Computed values

compound, space group, system, functional, remark, result
ZrNbN2, P-6m2, "neutral Nb vacancy, 36-atom cell", DFT-PBEsol, -, density of states within about 0.4 eV of the Fermi level 0.363 states/eV per atom
SnPtSe4, No. 164, "Sb_Sn, site fraction 1/4", vdW-DF-C09, -, density of states within about 0.4 eV of the Fermi level 0.273 states/eV per atom
Li3N-type sodium nitride, -, "O_N, site fraction 1/8", DFT-PBEsol, -, density of states within about 0.4 eV of the Fermi level 0.098 states/eV per atom
PdAu3, I4/mmm, -, DFT-r2SCAN, -, density of states within about 0.4 eV of the Fermi level 0.297 states/eV per atom
ferric oxide, No. 167, "neutral V_Fe, cell size N_atoms = 40", DFT-PBE, -, density of states within about 0.4 eV of the Fermi level 0.738 states/eV per atom; spin polarisation near the Fermi level -76.21 %; net spin moment of the cell 18 μB; largest spin moment on one atom 1.153 μB
CuPt-ordered InGaSb2, -, "Sn_In, 25% Sn-doped", PBE+D3, -, density of states within about 0.4 eV of the Fermi level 0.175 states/eV per atom
antiperovskite Ti3TlC, -, "neutral V_Tl, cell size N_atoms = 35", DFT-PBEsol, -, density of states within about 0.4 eV of the Fermi level 0.834 states/eV per atom
Ag3Zn, No. 221, "neutral V_Ag, cell size N_atoms = 32", DFT-PBEsol, -, density of states within about 0.4 eV of the Fermi level 0.276 states/eV per atom
TiTaAl6, No. 123, "Hf_Ta, site fraction 1/4", DFT-PBEsol, -, density of states within about 0.4 eV of the Fermi level 0.335 states/eV per atom
B2 cobalt aluminide, -, -, AM05, doubtful, density of states within about 0.4 eV of the Fermi level 0.417 states/eV per atom
Ta2Mo2Se5S3, -, two-dimensional (2D) nanosheet, DFT-PBEsol, -, density of states within about 0.4 eV of the Fermi level 0.473 states/eV per atom; energy of mixing from Mo4Se5S3 and Ta4Se5S3 as such sheets 11.45 meV/atom
AgCu2Sn, Amm2, "As substituting for Sn (site 2 of 2), 25% As", DFT-PBEsol, -, density of states within about 0.4 eV of the Fermi level 0.275 states/eV per atom
KCu4Se3, No. 123, -, DFT-PBEsol, -, density of states within about 0.4 eV of the Fermi level 0.449 states/eV per atom
nickel(II) sulfide, No. 164, -, DFT-r2SCAN, -, density of states within about 0.4 eV of the Fermi level 0.712 states/eV per atom
NbW2MoS8, No. 187, "neutral Nb_i, cell size N_atoms = 36", GFN1-xTB (tight binding), -, density of states within about 0.4 eV of the Fermi level 0.453 states/eV per atom
InGaTeSe, P2/m, -, TPSS, -, density of states within about 0.4 eV of the Fermi level 0.383 states/eV per atom
C14 Laves phase TaFe2, -, "Ru_Fe (site 2 of 2), 12.5% Ru-doped", DFT-PBEsol, doubtful, density of states within about 0.4 eV of the Fermi level 1.261 states/eV per atom; spin polarisation near the Fermi level -2.26 %; net spin moment of the cell 2.012 μB; largest spin moment on one atom 0.785 μB
CuRu3, No. 221, -, DFT-PBEsol, -, density of states within about 0.4 eV of the Fermi level 1.462 states/eV per atom; spin polarisation near the Fermi level 4.36 %; shear modulus (Hill average) 115.4 GPa; Young's modulus (Hill average) 304.8 GPa; highest zone-centre vibration of the computed cell 222.4 cm⁻¹; largest spin moment on one atom 0.421 μB
TiMo3CN3, No. 156, "B_N (site 2 of 6), 16.7% B-doped", DFT-r2SCAN, -, density of states within about 0.4 eV of the Fermi level 0.454 states/eV per atom
BaHg, No. 221, "neutral V_Hg, cell size N_atoms = 32", DFT-PBE, -, density of states within about 0.4 eV of the Fermi level 0.837 states/eV per atom
TiNbCN, No. 160, "Hf_Ti, site fraction 1/7", DFT-PBEsol, -, density of states within about 0.4 eV of the Fermi level 0.333 states/eV per atom
2H-TaS2, P63/mmc, "N substituting for S, 1 in 16", optB88-vdW, doubtful, density of states within about 0.4 eV of the Fermi level 0.622 states/eV per atom
BaSrBi3Sb3, P-4m2, -, DFT-r2SCAN, -, density of states within about 0.4 eV of the Fermi level 0.551 states/eV per atom
ZrTiGe2Si2, No. 5, "Al_Si (10-fold site), 12.5% Al-doped", DFT-PBEsol, -, density of states within about 0.4 eV of the Fermi level 0.392 states/eV per atom